Computed values

formula; case; theory; remark; result
amorphous InGaZnO4 with 6.9 OH per nm²; C atom (bonded to O and 2 C) of intact adsorbed hexafluoroacetylacetone (enol), coverage 0.86 per nm²; HSE06 ΔSCF on r2SCAN+rVV10 geometries; "not checked against measurements; one small patch, and a learned potential made the glass; the surface is metastable, as it has a lower form; at best metastable, as a reacted form is lower; a bond of the surface opens"; C 1s core-level shift (CLS) with respect to the C atom of the free Hhfac molecule that is bonded to O and 2 C and lies 1.31, 1.36 and 1.52 Å from its heavy neighbours -2.69 eV
W vacancy in a stack of amorphous HfO2 between W(110) electrodes with 6.2 more O per nm²; in the electrode's outer plane at interface 1, at a site bonded to 2 O + 6 W, 8.8×10¹³ per cm²; LAK; "one site in one model; includes a wider rearrangement of the stack; only its sign was checked against measurements"; ΔΦ_B,n (> 0 when the effective work function increases) -0.07 eV
amorphous mixed oxide of indium, gallium and zinc in the atomic proportions 2:1:2; "O atom (bonded to 2 In and 2 Zn; 2.27 Å from the defect) at an O vacancy holding two H (charge +2; as one H on metal and a hydroxyl; the missing O was bonded to 3 In and 1 Ga; nearest metals Ga at 1.8 Å, In at 2.3 Å, In at 2.5 Å, In at 2.5 Å and Ga at 3.6 Å)"; r2SCAN; "such values missed their lab check; a learned potential made the glass"; "¹⁷O C_Q -2.90 MHz; EFG asymmetry parameter η 0.42"
the reaction Ti(CH3CH(CH3)O)(NH)* + H* → Ti(NH)* + CH3CH(CH3)OH* on N/Ti-terminated TiN(100); -; rev-vdW-DF2; "this method missed its lab check; the saddle is only one stage's, and another may be higher; DFT didn't follow the whole path"; activation energy relative to the separately adsorbed reactants 2.04 eV
a-In-Ga-O (cation ratio In:Ga = 2:1); Ga atom (bonded to 5 O at 1.83 to 2.09 Å), defect-free, quenched sample 1; r2SCAN; "such values missed their lab check; a learned potential made the glass"; "gallium-71 quadrupolar coupling C_Q -24.9 MHz; EFG asymmetry parameter η 0.33"
gas-phase reaction Hf(SiMe3)4 → Hf(SiMe3)3 + SiMe3; -; r2SCAN-D4//PBE0-D3(BJ); not checked against measurements; BDE at 298 K 240.7 kJ mol⁻¹
freestanding (111)-oriented ZrO₂ thin film 5 cation layers thick, cut from the ferroelectric orthorhombic Pca2_1 phase; polar axis c, with 1 × (O added as a peroxide) on each face per 46 Å² cell; r2SCAN+rVV10; "not checked against measurements; it may have no barrier to the lower form; only metastable"; "mean bond length of peroxide O bound to 2 cations (at the polarization's negative face) 2.23 Å; mean Bader charge of peroxide O bound to 2 cations (at the polarization's negative face) -0.69 e"
isolated neutral K–Ru atom pair; lowest electronic state found, relative to the separate atoms; scalar-relativistic r2SCAN; not checked against measurements; "interaction energy at a separation of 1.2 Å 46.53 eV; interaction energy at a separation of 1.3 Å 30.14 eV; interaction energy at a separation of 1.4 Å 19.13 eV; interaction energy at a separation of 1.5 Å 11.76 eV; interaction energy at a separation of 1.6 Å 7.020 eV; interaction energy at a separation of 1.8 Å 2.307 eV"
Hacac* → acac* + H* on the Pt(111) surface; Hacac: acetylacetone (enol), acac: acetylacetonate; rev-vdW-DF2; -; "stretched O-H bond length in the TS geometry (bond breaking) 1.31 Å; magnitude of the imaginary vibrational wavenumber at the saddle point, slab kept rigid 686 cm⁻¹; net atomic Bader charges summed over the adsorbate in the transition state 0.16 e; zero-point energy correction to the forward activation energy -0.19 eV"
Ru (0001), bare; "reaction iPrOH → C3H7O* + H* (by C-H scission; iPrOH = isopropanol), 1.01 nm² cell"; r2SCAN+rVV10; not checked against measurements; E(adsorbed products) − E(separated reactants), with the surface annealed -1.42 eV
SiO2 on Si(001) (model 2); "O atom (bonded to 2 Si at 1.59 to 1.62 Å with an angle of 144°; 1.7 Å from the defect's centre; 0.2 Å into the amorphous SiO2 from the interface) at a regular Si-Si bond with added Cl (charge -1; 1.1 Å into the Si from the interface) in a stack"; HSE06; "one small model of the interface; the passivant doesn't stay bonded at the defect"; ground-state intrinsic atomic orbital (IAO) charge on the oxygen atom -0.91 e
the reactant complex of the gas-phase insertion RhCl(CO)2 + SiF2 → Rh(SiClF2)(CO)2; singlet; ωB97X-D3(BJ); -; "relative entropy at 298 K and 1 bar (vs. separated reactants) -174.4 J/(mol K); Hirshfeld charge of the first reactant fragment -0.06 e"
4-layer stack of InSe in AbbA BccB CaaC AbbA stacking; sites lettered from the bottom, anions in capitals; rev-vdW-DF2 with spin-orbit coupling; not checked against measurements; "fraction of the CBM probability density in layer 1 from the bottom 21 %; fraction of the CBM probability density in layer 2 from the bottom 26 %; fraction of the CBM probability density in layer 3 from the bottom 28 %; fraction of the CBM probability density in layer 4 from the bottom 25 %"
gaseous V(NMe2); name: (dimethylamido)vanadium; binary-encounter-Bethe (BEB) theory on Hartree-Fock orbitals with an ωB97M-V threshold; "not checked against measurements; Hartree-Fock's electronic state may differ from DFT's"; "Maxwellian EII rate coefficient at kT_e = 2 eV 1.7e-15 m³/s; Maxwellian EII rate coefficient at kT_e = 3 eV 7.1e-15 m³/s; Maxwellian EII rate coefficient at kT_e = 5 eV 2.8e-14 m³/s; Maxwellian EII rate coefficient at kT_e = 10 eV 1.1e-13 m³/s"
Zn(Me-amd)(C2H5) adsorbed on Ir(111); Me-amd: N,N'-dimethylacetamidinate; rev-vdW-DF2; -; d(Zn–N) in the adsorbate 2.06 Å
organosilicate glass (SiCOH) with two methyl groups to three Si (modelled as Si27C18O45H54); one Ar atom; r2SCAN+rVV10; "not checked against measurements; the glass is a bond-switching model; in some cells what the saddle joins is unconfirmed, or the top is approximate, as no saddle converged"; "median permeation barrier over 5 cells (highest point on the lowest-barrier path through the glass, relative to the free gas) 0.15 eV; activation energy for permeation with ZPE correction (peak of the most favourable route through the glass, measured from the free gas, median across 5 cells) 0.17 eV; median diffusion barrier over 5 cells (highest point on the lowest-barrier path through the glass, relative to the lowest-energy site) 0.37 eV; diffusion barrier including zero-point energy, from the lowest-energy site to the top of the easiest path through the glass (median over 5 cells) 0.37 eV"
wurtzite Al0.67Sc0.33N with Ga on 16.7% of the cation sites; (0001) film at -3% biaxial strain, one quasi-random Al24Sc16Ga8N48 cell, uniform polarization reversal through the layered hexagonal structure; HSE06 on r2SCAN+rVV10 geometries; -; computed E_gap (at the transition state) 3.08 eV
ZB InAs; Sn_In defect, charge +1; r2SCAN; -; distance of the tin atom from its nominal lattice position 0.00 Å
a Ge dangling bond (backed by two Si and one Ge) near the interface of SiO2 on relaxed Si0.25Ge0.75(001); 1.4 Å into the Si0.25Ge0.75 from interface 1, total charge +1, reaction: Ge-H + H on an anion → bare Ge + H2; HISS; "one path at one site in one model; the same calculation in HSE06 missed its lab check"; activation energy of the reverse reaction 0.45 eV
gaseous SiH⁺; singlet, cation of: silylidyne radical; ωB97X-D3(BJ); -; "Hirshfeld charge on Si 1.01 e; Hirshfeld charge on H -0.01 e"
B at the Σ13 (431)[-111] symmetric tilt grain boundary in bcc Mo; interstitial, 0.99 solute atoms per nm²; r2SCAN + Landauer transport; "this method missed its lab check on pure metals' clean boundaries; may not be converged"; "change in specific resistance relative to the clean grain boundary -0.008 fΩ m²; specific resistance (resistance × area) 0.802 fΩ m²; R̄ 48.7 %; Landauer conductance per unit cross-sectional area 0.6075 ×10¹⁵ S/m²"
bcc W; diffusion of the Ru_W-V_W complex, path: the lowest for long-range travel; RPBE; -; barrier height for migration 1.62 eV
complexation of aqueous Ti(OH)₄(H₂O)₂ by C₆H₆O₃ to form Ti(C₆H₅O₃)(OH)₃(H₂O) plus 2 H₂O; ligand, in any protonation state: maltolate; PBE0-D3(BJ)/SMD//B3LYP-D4 with no outer waters; not checked against measurements, and ωB97M-V/SMD's mean absolute error on binding constants is 8.1 log units; decimal logarithm of the equilibrium constant K at 25 °C 10.5
SiBCN glass (H atomic fraction 8%, model stoichiometry Si₂₈B₂₄N₅₄C₈H₁₀); one H2O molecule; transition-state theory on r2SCAN on r2SCAN+rVV10 geometries; "not checked against measurements; the glass is a bond-switching model; for the intact gas, which may also react with the glass; may be too low, as a cell with no path isn't counted; uncertain by an order of magnitude or more; a real film may be far more permeable; in some cells what the saddle joins is unconfirmed, or the barrier is only a lower bound for its path, or a lower path may be missing, or the gas only turns or shifts at the saddle"; "4-cell median of log₁₀ permeability at 200 °C in the dilute limit, with permeability in mol·m/(m²·s·Pa) -21.5; 4-cell median of log₁₀ permeability at 400 °C in the dilute limit, with permeability in mol·m/(m²·s·Pa) -19.8"